optB86b-vdW predicts that MnCoPtNi (Pmmm) has a volume per atom of 12 Å^3/atom.
DFT (r2SCAN) predicts that Al₃P₂Sb (I4̄m2) (+2% uniaxial strain along [001], other dimensions held) has a mean NN distance of 2.456 Å, a shortest Al nearest-neighbour distance of 2.421 Å and a longest Al–neighbour distance in the first coordination sphere of 2.624 Å.
PET-OMAD-S+D3(BJ) (machine-learned potential) predicts that CsMg₂Hg₂As₃ (Pmmm) has a volume per atom of 24 Å^3/atom.
SevenNet-0 (machine-learned potential) predicts that Rb2CaBr2I2 (I4/mmm) has a bulk modulus of 13 GPa.
DFT (r2SCAN) gives ordered Si₀.₅Sn₀.₅ (P6̄m2) a volume per atom of 27 Å^3/atom.
DFT (PBEsol) gives CaAu₂In (Fm3̄m) a mean density of states in a window of roughly ±0.2 eV centred on EF of 0.378 states/eV per atom, an average electron speed at the Fermi level of 9.876 10⁵ m/s, an intraband plasma frequency ωp (isotropic average) of 6.928 eV and an orientationally averaged ρλ figure of merit of 10.65 10⁻¹⁶ Ω m².
BLYP predicts that HfSeH₂ (R3m) (-1.5% biaxial strain in the (0001) plane) has a strain-induced change in total energy of 5.052 meV atom⁻¹ and a direction-averaged in-plane stress σip (positive for tension) of -4.197 GPa.
DFT (r2SCAN) predicts that delafossite YCuO₂ (R3̄m) (+1% uniaxial strain along [11-20]) has a calculated minimum direct energy gap of 2.940 eV.
DFT (r2SCAN) predicts that CdZnSi₂As₄ (I4̄) (+2% biaxial strain in the (100) plane) has a calculated minimum direct energy gap of 1.108 eV.
hybrid DFT (HSE06) predicts that orthorhombic BaSi₂ (+1.6% biaxial strain in the (010) plane) has a calculated Eg of 1.4 eV. As measured, unstrained BaSi2 (orthorhombic, BaSi2 type, Pnma) has a band gap of 1.3 eV (300 K, indirect; one of two listed values).
DFT (PBEsol) gives MgAs2 (I4122) (on the lattice of CdAs2) a calculated minimum direct energy gap of 0.689 eV.
r²SCAN+SOC gives Ta2ZnAl (Amm2) (+3% biaxial strain in the (001) plane) a volume per atom of 17 Å^3/atom.
hybrid DFT (HSE06) predicts that ScInS₂ (P6₃/mmc) (-4.5% biaxial strain in the (0001) plane, other dimensions held) has a mean NN distance of 2.667 Å, a shortest S nearest-neighbour distance of 2.538 Å and a longest S–neighbour distance in the first coordination sphere of 2.538 Å.
r²SCAN+rVV10 gives Sc₃CoAl₃Ge₂ (P6̄2m) a volume per atom of 17 Å^3/atom.
DFT (PBEsol) predicts that Mg₂NiIr (Fm3̄m) has an elastic stiffness coefficient c44 of 94.32 GPa, a ν (Hill average) of 0.302, a vL (polycrystal) of 4.825 km/s, an aggregate shear-wave velocity VS of 2.570 km/s and an elastic-constant Debye temperature TD of 353.2 K.
DFT (PBEsol) predicts that A15 Mo₃Ge has a ΔHf of -0.2 eV/atom. Experimentally, Mo3Ge (Pm-3n) has a formation enthalpy of -21 kJ/mol.
DFT (r2SCAN) predicts that 2H-ZnS (+6.75% shear strain between [0001] and [11-20]) has an average κL at 300 K of 30.62 W/(m K), a lattice thermal conductivity perpendicular to the c axis at 300 K of 30.72 W/(m K), a lattice contribution to the c-axis thermal conductivity at 300 K of 30.41 W/(m K) and a lattice thermal conductivity (κxx + κyy + κzz)/3 at 300 K with one isotope per element of 33.38 W/(m K). When unstrained ZnS (F-43m) is measured, the thermal conductivity is 27.2 W/(m K) (298 K, multispectral-grade CVD). When unstrained ZnS (phase not stated) is measured, the thermal conductivity is 26.5 W/(m K) (273 K). When unstrained ZnS (wurtzite, P63mc) is measured, the thermal conductivity is 27 W/(m K) (in the basal plane).
DFT (PBEsol) gives Ba2Sc2P2N (I4/mmm) a lowest zone-center optical phonon frequency (negative if imaginary) of 69.57 cm⁻¹.
r²SCAN+SOC gives ordered Sn₀.₄Si₀.₄Ge₀.₂ (R3m) a mean density of states in a window of roughly ±0.4 eV centred on EF of 0.045 states/eV per atom and an energy of mixing ΔE_mix (reference states: Sn₂Si₃ and Sn₂Ge₃, both in space group R3m) of 10.05 meV atom⁻¹.
DFT (r2SCAN) predicts that GaY₂ScN₄ (Cm) has a crystal density of 5.647 g/cm^3, a mean NN distance of 2.175 Å, a cell parameter a of 10.84 Å, a lattice parameter b of 3.265 Å, a lattice parameter c of 5.835 Å and a lattice parameter β (conventional cell) of 97.03 deg.
PET-OMat-S (machine-learned potential) gives Y₂GaAlN₄ (I4̄) a volume per atom of 13 Å^3/atom.
HISS gives ScFe (Pm3̄m) a volume per atom of 18 Å^3/atom.
rVV10 gives MoBr₆ (P3̄1m) (at 3 GPa) a volume per atom of 26 Å^3/atom.
DFT (PBEsol) predicts that SrAs₃ (C2/m) has a volume per atom of 25 Å^3/atom.